Relaxed structures from a DFT study of the step Zn-O-H* + Hf(NMe2)4 → Zn-O-Hf(NMe2)3* + HNMe2 (earlier: ZnMe2 binds at O-H and loses Me as CH4, then H2O replaces the grafted group's Me with OH, releasing CH4) on α-cristobalite SiO2(101) with 4.9 single silanols per nm²

They can include metastable forms, forms that only their symmetry keeps from distorting, and reference structures, such as a clean host or a free molecule. Many lattices were held, and may come from another functional. Learned potentials proposed many of the starting structures, and made any amorphous part.

A slab (6 C, 33 H, 1 Hf, 3 N, 65 O, 32 Si and 1 Zn atoms), relaxed in r2SCAN+rVV10 with the first 40 atoms held:
141
Lattice="12.8567 0 0 -2.0524 12.6918 0 0 0 25" pbc="T T F"
H 7.08 2.814 4.75
H 3.353 5.987 4.75
H -0.375 9.16 4.75
H 8.755 12.333 4.75
H 1.73 0.184 5.224
H 10.859 3.357 5.224
H 7.132 6.53 5.224
H 3.405 9.703 5.224
O 5.86 1.102 6.082
Si 6.589 2.542 6.105
O 2.133 4.275 6.082
Si 2.862 5.715 6.105
O 11.262 7.448 6.082
Si -0.866 8.888 6.105
O 7.535 10.621 6.082
Si 8.264 12.061 6.105
O 9.266 0.518 6.524
O 5.539 3.691 6.524
O 1.812 6.864 6.524
O 10.942 10.037 6.524
Si 2.254 0.294 6.593
O 0 2.816 6.648
Si 11.383 3.467 6.593
O 9.129 5.989 6.648
Si 7.656 6.64 6.593
O 5.402 9.162 6.648
Si 3.929 9.813 6.593
O 1.675 12.335 6.648
O 2.383 1.84 7.04
O 11.512 5.013 7.04
O 7.785 8.186 7.04
O 4.058 11.358 7.04
Si 5.232 0.017 7.095
Si 1.505 3.19 7.095
Si 10.634 6.363 7.095
Si 6.907 9.536 7.095
O 7.806 2.577 7.164
O 4.078 5.75 7.164
O 0.351 8.923 7.164
O 9.48 12.096 7.164
Si 9.109 1.72 7.603
O 10.408 2.679 7.617
Si 5.379 4.894 7.606
O 6.682 5.85 7.615
Si 1.65 8.064 7.603
O 2.954 9.019 7.615
Si 10.778 11.236 7.604
O -0.776 12.193 7.616
O 5.211 0.644 8.587
O 1.52 3.84 8.568
O 10.653 7.008 8.573
O 6.954 10.187 8.567
O 8.943 1.15 9.111
O 5.204 4.344 9.116
O 1.459 7.467 9.092
O 10.556 10.653 9.093
O 5.443 8.542 9.949
Si 4.534 0.447 10.044
O 0.071 2.183 10.001
Si 0.848 3.607 10.01
O 9.187 5.357 9.994
Si 9.976 6.774 10.011
Si 6.255 9.941 9.989
O 1.683 11.74 10.082
O -0.184 4.814 10.325
O 8.953 7.981 10.339
O 5.241 11.163 10.295
O 3.585 1.701 10.398
Si 9.415 1.375 10.647
Si 1.919 7.721 10.626
Si 11.06 10.855 10.622
Si 5.657 4.58 10.656
O -0.346 10.205 10.833
O 10.88 0.782 10.947
O 7.124 3.964 10.935
O 3.393 7.108 10.895
O 9.491 2.94 11.028
O 5.791 6.154 11.018
O 2.047 9.286 10.959
O -1.67 12.425 10.98
O 5.747 0.454 11.137
Si 12.447 1.127 11.143
O 1.998 3.66 11.138
Si 8.676 4.328 11.144
O 11.128 6.795 11.149
Si 4.932 7.516 11.104
O 7.388 9.957 11.144
Si 1.179 10.646 11.199
Si 5.022 12.292 11.423
Si -0.398 5.932 11.481
Si 8.723 9.101 11.489
O 8.349 0.571 11.579
Si 3.325 2.822 11.556
O 4.594 3.835 11.61
O 0.869 6.931 11.579
O 9.984 10.104 11.584
O 5.168 8.265 12.548
O -0.126 1.781 12.609
O 8.937 5.012 12.605
O 1.35 11.184 12.674
H 4.935 10.549 12.849
O 4.705 11.493 12.848
H 0.803 1.766 12.898
H 9.861 4.991 12.9
O -0.745 5.2 12.9
H 6.08 8.208 12.875
O 8.366 8.369 12.905
O 2.967 2.181 12.984
H 8.712 7.478 13.033
H -0.331 4.343 13.06
H 3.706 1.736 13.51
Zn 2.725 11.824 13.696
H 7.989 1.84 14.058
O 4.866 1.012 14.257
H 9.289 0.723 14.506
C 8.572 1.459 14.899
H 4.073 9.267 15.115
H 9.151 2.295 15.318
H 5.246 10.592 15.295
N 3.238 11.165 15.602
H 1.671 9.727 15.679
C 4.315 10.175 15.686
Hf 5.7 0.583 15.907
N 7.697 0.873 15.896
H 1.198 11.368 16.135
C 2.006 10.633 16.201
H 2.9 1.302 16.419
H 4.489 9.872 16.728
H 7.106 12.296 16.761
C 8.416 0.365 17.047
H 2.154 10.385 17.261
C 3.264 1.533 17.427
N 4.69 1.272 17.537
H 8.946 1.161 17.593
H 3.031 2.59 17.624
H 5.675 12.577 17.76
H 2.685 0.928 18.142
C 5.198 1.642 18.841
H 6.276 1.469 18.905
H 5.021 2.707 19.055
H 4.715 1.064 19.644

A slab (6 C, 33 H, 1 Hf, 3 N, 65 O, 32 Si and 1 Zn atoms), relaxed in rev-vdW-DF2 with the first 40 atoms held:
141
Lattice="12.8567 0 0 -2.0524 12.6918 0 0 0 25" pbc="T T F"
H 7.08 2.814 4.75
H 3.353 5.987 4.75
H -0.375 9.16 4.75
H 8.755 12.333 4.75
H 1.73 0.184 5.224
H 10.859 3.357 5.224
H 7.132 6.53 5.224
H 3.405 9.703 5.224
O 5.86 1.102 6.082
Si 6.589 2.542 6.105
O 2.133 4.275 6.082
Si 2.862 5.715 6.105
O 11.262 7.448 6.082
Si -0.866 8.888 6.105
O 7.535 10.621 6.082
Si 8.264 12.061 6.105
O 9.266 0.518 6.524
O 5.539 3.691 6.524
O 1.812 6.864 6.524
O 10.942 10.037 6.524
Si 2.254 0.294 6.593
O 0 2.816 6.648
Si 11.383 3.467 6.593
O 9.129 5.989 6.648
Si 7.656 6.64 6.593
O 5.402 9.162 6.648
Si 3.929 9.813 6.593
O 1.675 12.335 6.648
O 2.383 1.84 7.04
O 11.512 5.013 7.04
O 7.785 8.186 7.04
O 4.058 11.358 7.04
Si 5.232 0.017 7.095
Si 1.505 3.19 7.095
Si 10.634 6.363 7.095
Si 6.907 9.536 7.095
O 7.806 2.577 7.164
O 4.078 5.75 7.164
O 0.351 8.923 7.164
O 9.48 12.096 7.164
Si 9.11 1.715 7.626
O 10.418 2.679 7.649
Si 5.38 4.89 7.629
O 6.692 5.85 7.647
Si 1.651 8.059 7.626
O 2.963 9.02 7.646
Si 10.778 11.231 7.627
O -0.766 12.192 7.648
O 5.211 0.651 8.6
O 1.525 3.849 8.579
O 10.657 7.019 8.584
O 6.962 10.198 8.577
O 8.931 1.136 9.144
O 5.191 4.333 9.149
O 1.448 7.452 9.123
O 10.533 10.639 9.122
O 0.085 2.154 10.018
Si 0.844 3.602 10.028
O 9.199 5.329 10.009
Si 9.972 6.77 10.029
O 5.452 8.52 9.962
Si 6.251 9.942 10.003
Si 4.531 0.445 10.068
O 1.693 11.716 10.109
O -0.218 4.802 10.338
O 5.209 11.158 10.299
O 3.555 1.696 10.42
O 8.919 7.97 10.353
Si 9.427 1.344 10.689
Si 5.67 4.556 10.697
Si 1.931 7.692 10.667
Si 11.068 10.822 10.658
O -0.334 10.138 10.836
O 3.411 7.052 10.922
O 10.897 0.722 10.973
O 7.139 3.907 10.961
O 2.091 9.262 11.021
O -1.622 12.396 11.037
O 9.537 2.915 11.093
O 5.839 6.137 11.077
Si 4.95 7.498 11.142
O 5.745 0.477 11.179
Si 12.468 1.1 11.184
O 1.992 3.688 11.174
Si 8.694 4.305 11.184
O 11.123 6.817 11.185
O 7.382 9.982 11.179
Si 1.185 10.617 11.238
Si -0.414 5.916 11.519
Si 8.705 9.087 11.527
Si 5.009 12.274 11.463
O 8.359 0.541 11.64
Si 3.311 2.817 11.6
O 0.878 6.9 11.638
O 9.992 10.073 11.645
O 4.603 3.818 11.673
O 5.174 8.276 12.591
O -0.117 1.779 12.657
O 8.942 5.017 12.65
O 1.305 11.167 12.728
H 4.889 10.48 12.847
H 9.877 4.997 12.949
O -0.793 5.163 12.936
H 6.098 8.221 12.921
O 8.31 8.336 12.942
O 4.68 11.442 12.882
H 0.823 1.768 12.951
O 2.927 2.168 13.033
H -0.393 4.285 13.082
H 8.646 7.426 13.057
H 3.67 1.714 13.571
Zn 2.683 11.771 13.784
H 7.921 1.819 14.119
O 4.821 0.986 14.331
H 9.254 0.716 14.565
C 8.525 1.452 14.963
H 4.076 9.223 15.252
H 5.234 10.587 15.347
H 9.103 2.308 15.368
N 3.211 11.129 15.696
H 1.678 9.644 15.836
C 4.317 10.163 15.785
Hf 5.663 0.567 15.99
N 7.671 0.861 15.983
C 2 10.579 16.333
H 1.165 11.296 16.267
H 2.847 1.333 16.497
H 4.529 9.902 16.841
H 7.118 12.306 16.836
C 8.419 0.376 17.131
H 2.178 10.358 17.403
C 3.218 1.55 17.513
N 4.642 1.252 17.625
H 8.956 1.192 17.657
H 3.008 2.619 17.721
H 5.694 12.586 17.87
H 2.62 0.949 18.23
C 5.158 1.591 18.939
H 6.238 1.383 19.007
H 5.011 2.667 19.17
H 4.65 1.013 19.739

A slab (6 C, 33 H, 1 Hf, 3 N, 65 O, 32 Si and 1 Zn atoms), relaxed in PBEsol with the first 40 atoms held:
141
Lattice="12.8567 0 0 -2.0524 12.6918 0 0 0 25" pbc="T T F"
H 7.08 2.814 4.75
H 3.353 5.987 4.75
H -0.375 9.16 4.75
H 8.755 12.333 4.75
H 1.73 0.184 5.224
H 10.859 3.357 5.224
H 7.132 6.53 5.224
H 3.405 9.703 5.224
O 5.86 1.102 6.082
Si 6.589 2.542 6.105
O 2.133 4.275 6.082
Si 2.862 5.715 6.105
O 11.262 7.448 6.082
Si -0.866 8.888 6.105
O 7.535 10.621 6.082
Si 8.264 12.061 6.105
O 9.266 0.518 6.524
O 5.539 3.691 6.524
O 1.812 6.864 6.524
O 10.942 10.037 6.524
Si 2.254 0.294 6.593
O 0 2.816 6.648
Si 11.383 3.467 6.593
O 9.129 5.989 6.648
Si 7.656 6.64 6.593
O 5.402 9.162 6.648
Si 3.929 9.813 6.593
O 1.675 12.335 6.648
O 2.383 1.84 7.04
O 11.512 5.013 7.04
O 7.785 8.186 7.04
O 4.058 11.358 7.04
Si 5.232 0.017 7.095
Si 1.505 3.19 7.095
Si 10.634 6.363 7.095
Si 6.907 9.536 7.095
O 7.806 2.577 7.164
O 4.078 5.75 7.164
O 0.351 8.923 7.164
O 9.48 12.096 7.164
Si 9.112 1.718 7.623
O 10.416 2.68 7.637
Si 5.381 4.893 7.623
O 6.689 5.851 7.634
Si 1.652 8.061 7.62
O 2.96 9.021 7.635
Si 10.78 11.234 7.622
O -0.768 12.192 7.636
O 5.207 0.634 8.603
O 1.523 3.843 8.576
O 10.662 7.013 8.58
O 6.947 10.188 8.579
O 1.464 7.461 9.119
O 10.545 10.665 9.125
O 8.95 1.165 9.151
O 5.205 4.358 9.15
O 0.078 2.163 10.016
Si 0.843 3.602 10.022
O 9.174 5.348 9.993
Si 9.967 6.771 10.017
O 5.411 8.546 9.969
Si 6.241 9.945 10.007
Si 4.528 0.451 10.07
O 1.668 11.74 10.129
O -0.213 4.805 10.321
O 8.93 7.982 10.326
O 5.227 11.178 10.314
O 3.575 1.717 10.41
Si 9.409 1.392 10.703
Si 5.645 4.596 10.705
Si 1.904 7.715 10.67
Si 11.039 10.852 10.671
O -0.363 10.192 10.885
O 10.879 0.805 11.035
O 7.115 3.979 11.011
O 3.381 7.105 10.981
O 2.036 9.283 11.01
O 9.485 2.958 11.107
O 5.789 6.173 11.085
O -1.683 12.42 11.066
O 5.739 0.48 11.177
Si 12.458 1.146 11.208
O 1.99 3.692 11.16
Si 8.673 4.359 11.194
O 11.112 6.807 11.172
Si 4.923 7.542 11.165
O 7.373 9.966 11.173
Si 1.164 10.648 11.258
Si -0.425 5.91 11.499
Si 8.698 9.076 11.51
Si 5.009 12.293 11.467
O 8.344 0.575 11.643
Si 3.306 2.825 11.589
O 0.851 6.909 11.623
O 9.966 10.08 11.636
O 4.582 3.841 11.666
O 8.971 5.098 12.635
O 5.199 8.321 12.599
O -0.068 1.847 12.654
O 1.332 11.175 12.745
H 0.892 1.854 12.899
O -0.811 5.147 12.905
H 9.924 5.083 12.888
H 6.145 8.274 12.873
O 8.303 8.297 12.904
H 4.886 10.514 12.863
O 4.669 11.476 12.891
O 2.905 2.171 13.009
H -0.446 4.245 13.014
H 8.604 7.367 12.97
H 3.634 1.691 13.575
Zn 2.711 11.801 13.769
O 4.688 0.986 14.366
H 7.789 1.919 14.551
H 4.183 9.321 15.216
H 9.103 0.947 15.277
C 8.252 1.623 15.506
H 5.2 10.776 15.478
H 1.719 9.502 15.58
N 3.118 11.113 15.682
C 4.291 10.249 15.815
H 8.677 2.536 15.977
Hf 5.332 0.543 16.102
H 1.028 11.067 16.079
H 2.454 1.004 16.231
C 1.919 10.421 16.167
N 7.284 0.985 16.369
H 4.44 9.942 16.871
H 2.03 10.132 17.232
C 2.655 1.216 17.298
H 2.298 2.249 17.5
H 6.638 12.554 17.501
C 7.846 0.573 17.636
N 4.065 1.067 17.608
H 2.027 0.526 17.904
H 8.226 1.433 18.23
H 7.089 0.054 18.262
C 4.344 1.408 18.983
H 5.422 1.321 19.208
H 4.04 2.452 19.215
H 3.795 0.748 19.69
